DFT results

A Ga atom (bonded to 3 C, and to O of the surface) of intact adsorbed GaMe3 on OH-terminated amorphous InGaZnO4 (6.9 OH nm⁻²) (surface coverage 0.86 nm⁻²) was studied in PBEsol ΔSCF on r²SCAN+rVV10 geometries (remark: its lab check passed, but had no case like this; one small patch, and a learned potential made the glass; the surface is metastable, as it has a lower form; its calibration, in a metal, may not carry over; at best metastable, as a reacted form is lower), where its Ga 2p3/2 binding energy (referenced to the vacuum level of the adsorbate-free surface, calibrated to one measured line) equals 1120.92 eV.